Task: estimate the HSE06 hybrid DFT result for the (11-20) facet of Sn<sub>2</sub>Pd<sub>4</sub>MgSr (R-3m) (11.3 Å thick film) (remark: doubtful).
Answer: electronic density of states near the Fermi level (within about 0.2 eV) 0.365 states/eV per atom

Q: What does r2SCAN meta-GGA give for the (11-20) facet of AuTa<sub>4</sub>C<sub>2</sub>As (P-6m2) (6.5 Å thick film)?
A: The electronic density of states near the Fermi level (within about 0.2 eV) is 0.533 states/eV per atom.

Task: estimate the HISS result for the (100) facet of Zn<sub>2</sub>Cu<sub>4</sub>Y (I4/mmm) (6.4 Å thick film).
Answer: electronic density of states near the Fermi level (within about 0.2 eV) 0.304 states/eV per atom

Task: estimate the HSE06 hybrid DFT result for a (110)-cut slab of AuPd<sub>2</sub>Ca<sub>3</sub> (approximately 7 Å thick, with Ag on the outermost Au sites).
Answer: electronic density of states near the Fermi level (within about 0.2 eV) 0.282 states/eV per atom

Task: estimate the HSE06 hybrid DFT result for the (100) facet of CoCeGe<sub>3</sub> (I4mm) (10.6 Å thick film) (remark: doubtful).
Answer: electronic density of states near the Fermi level (within about 0.2 eV) 0.460 states/eV per atom

Q: What does r2SCAN meta-GGA give for the (110) facet of Ni<sub>2</sub>Nb<sub>2</sub>GeSi (Pmc2<sub>1</sub>) (9.8 Å thick film)?
A: The electronic density of states near the Fermi level (within about 0.2 eV) is 0.707 states/eV per atom.

Q: What does HSE06 hybrid DFT give for a (10-10)-cut slab of NiCoGe (approximately 11 Å thick, indexed in the ordered unit cell, with Pt on the outermost Co sites)?
A: The electronic density of states near the Fermi level (within about 0.2 eV) is 0.255 states/eV per atom, the spin polarization ratio near the Fermi energy is -20.30 % and the largest local spin magnetic moment μ<sub>spin</sub> is 1.709 Bohr magnetons.

Task: estimate the HSE06 hybrid DFT result for In<sub>2</sub>ZnZr<sub>3</sub> (P4/mmm).
Answer: electronic density of states near the Fermi level (within about 0.2 eV) 0.490 states/eV per atom